Calculated properties

We ran HSE06 on a Si atom (bonded to 3 Si at 2.36 to 2.51 Å; 2.1 Å from the defect's centre; 4.4 Å into the Si from the interface) at a Si vacancy (charge 0; 4.8 Å into the Si from the interface) in a stack of SiO$_2$ on (110) silicon (remark: one small model of the interface) and found that its intrinsic-atomic-orbital (IAO) charge of Si (ground state) is 0.00 e.
We ran HSE06 on a Si atom (bonded to 4 O at 1.59 to 1.65 Å; 1.7 Å into the amorphous SiO2 from the interface at the C face (000-1) of 4H-SiC) in a stack of nitrided SiO$_2$ on the (0001) and (000-1) faces of 4H-SiC (remark: one small model of the interface) and found that its intrinsic-atomic-orbital (IAO) charge of Si (ground state) is 1.80 e.